Simulation summary

* hexagonal CdZn₂S₂Se(10-10) surface (space group P6₃mc, No. 186), 10.3 Å film: r²SCAN theoretical band gap 2.11 eV
* Al2O3 (space group Cmc21), (100) surface, 19.4 Å film: HSEsol theoretical band gap 3.36 eV [measured: bulk Al2O3 (α, R-3c): band gap = 8.8 eV (direct)]
* GaIn4BP6 (space group Cm): HSE theoretical band gap 1.07 eV
* MoPt2Si3 (space group Pmc21): HSE theoretical band gap 0.00 eV
* SrPd2Sb2 (space group P4/nmm), (100) surface, 11.6 Å film: GGA-PBEsol theoretical band gap 0.00 eV [measured: bulk SrPd2Sb2 (CaBe2Ge2 type, P4/nmm): band gap = 0 eV (a metal, no gap)]
* rhombohedral CoCu₆Al(11-20) surface (space group R-3m, No. 166), 10.1 Å film: r²SCAN theoretical band gap 0.00 eV
* InPd₄Sb₃, (010) film, about 11 Å thick (on the ordered crystal's own axes): HSE theoretical band gap 0.00 eV
* orthorhombic Hf₃Pt₂PdZnIn₂ (space group Amm2, No. 38): HSE03 theoretical band gap 0.00 eV
* tetragonal TaTi₂O₆(001) surface (space group P4₂/mnm, No. 136), 8.9 Å film: GGA-PBEsol (remark: doubtful: the gap is so narrow that the bands may be crossed or inverted) theoretical band gap 0.09 eV
* triclinic Lu₅Sc₃C₆ (space group P1, No. 1): HSE theoretical band gap 1.18 eV
* trigonal Pb₂CdSTe₂ (space group P-3m1, No. 164): HSEsol theoretical band gap 0.67 eV
* tetragonal Au₃Ag(100) surface (space group I4/mmm, No. 139), 6.1 Å film: r²SCAN theoretical band gap 0.00 eV
* LaIr2PdAl4 (space group R-3m), (10-10) surface, 6.1 Å film: r²SCAN theoretical band gap 0.00 eV
* tetragonal BaGa(100) surface (space group I4/mmm, No. 139), 3.7 Å film: HSE theoretical band gap 0.00 eV
* hexagonal Y₆RuSb₂ (space group P-62m, No. 189): HSE theoretical band gap 0.00 eV
* tetragonal Cs₂ThIBr₅ (space group I4mm, No. 107): DSH theoretical band gap 6.29 eV
* tetragonal V₂MnRu₃ (space group P4/mmm, No. 123): HSE (remark: not the ground state) theoretical band gap 0.00 eV
* Ca2CrNbO6 (space group P21/c): HSE12 (remark: not the ground state) theoretical band gap 4.24 eV
* trigonal AgCu₄Al₃(11-20) surface (space group P3m1, No. 156), 5.5 Å film: BEEF-vdW theoretical band gap 0.00 eV
* rhombohedral Cd₅S₄Se (space group R-3m, No. 166): r2SCAN+D4 theoretical band gap 0.31 eV
* trigonal Y₂GeCl₂ (space group P-3m1, No. 164), sheet, 1 layer: HSE06+D3 theoretical band gap 0.58 eV
* trigonal MgYAl₄(10-10) surface (space group P-3m1, No. 164), 14.3 Å film: LDA theoretical band gap 0.00 eV
* tetragonal Ru₂CuAl₃ (space group P4/nmm, No. 129): HSE12s theoretical band gap 0.00 eV
* Zr6MoW3 (space group Amm2): GGA-PBEsol (remark: doubtful: it relaxed to a cell whose proportions differ from the given one's by over 8%) theoretical band gap 0.00 eV
* Y2Ni2Se (space group R-3m), (10-11) surface, 13.4 Å film: HSE theoretical band gap 0.00 eV
* rhombohedral ZnAlPS(11-20) surface (space group R3m, No. 160), 9.6 Å film: HSE theoretical band gap 2.56 eV
* orthorhombic Mg₃Pd₅AuZn₃ (space group Imm2, No. 44): HSE theoretical band gap 0.00 eV
* orthorhombic KCuO₂(100) surface (space group Cmcm, No. 63), 6.7 Å film: HSEsol theoretical band gap 2.11 eV
* Mn2Ga2Si, (0001) film, about 10 Å thick (on the ordered crystal's own axes), with In for the outermost Ga: HSE theoretical band gap 0.00 eV
* monoclinic Ba₂GeNAs(010) surface (space group P2₁/m, No. 11), 6.3 Å film: optPBE-vdW theoretical band gap 0.30 eV
* Sc8Te (space group P-62m), (10-10) surface, 14.5 Å film: GGA-PBEsol theoretical band gap 0.00 eV
* tetragonal MoRu₂Si(110) surface (space group P4/mmm, No. 123), 4.0 Å film: GGA-PBEsol theoretical band gap 0.00 eV